Calculations on WPd2Pt (space group Fmmm, #69) with RPA@r2SCAN yield an alloy formation enthalpy from the I4/mmm parent compounds WPd3 and WPt3 of -23.84 meV per atom.

With DFT-HSE06, we obtain for W2Pd3Pt3 (space group C222, #21) (remark: doubtful: it includes the strain energy of another functional's geometry) an alloy formation enthalpy from the I4/mmm parent compounds WPd3 and WPt3 of -24.68 meV per atom.